Computed values

Formula; Space group; Case; Method; Density of electronic states g(E) within roughly 0.2 eV on either side of the Fermi level [states/eV per atom]; avg. Fermi velocity v_F [10⁵ m/s]
LiRh2Ga; Fm-3m; on the lattice of LiRh2Al; hybrid DFT (HSE06); 0.370; 9.228